Computed values

crystal & space group & case & method & remark & result \\
\hline
ScIn2GaO6(010) slab & Pna21 & - & r2SCAN & - & surface energy 1.38 J/m² \\
RbAl3Sn2As6 & I-4m2 & - & HSE06 & - & calculated energy gap 0.06 eV \\
RhTi3V4S14 & P3 & - & r2SCAN & - & average volume per atom 18.3 Å^3/atom \\
Zr2VCo2IrGeBi2(100) slab & Imm2 & no spin & r2SCAN & - & E_vac − E_VBM 4.07 eV \\
Li2CdSiTe4(211) slab & I-4 & - & r²SCAN+rVV10 & - & surface energy 0.46 J/m² \\
CuSn4S8(110) slab & F-43m & - & r2SCAN & - & surface energy 0.19 J/m² \\
quadruple perovskite YCu3Fe4O12 & Im-3 & - & r²SCAN+U & - & calculated energy gap 0.97 eV \\
Na2Ni3Ge5(121) slab & Ibam & no spin & r²SCAN+rVV10 & - & surface energy 0.93 J/m² \\
HgMo2Te4 & P-3m1 & - & r²SCAN+rVV10 & - & calculated energy gap 0.87 eV \\
W2Pt & P4/nmm & - & LDA & - & bulk modulus B 333 GPa \\
HfZr2N2Te & P63/mmc & - & r2SCAN & - & ΔE_f -1.42 eV atom⁻¹ \\
Tl2CuVTe4(011) slab & Fddd & - & r²SCAN+rVV10 & perhaps lowered by a distortion & surface energy 0.20 J/m² \\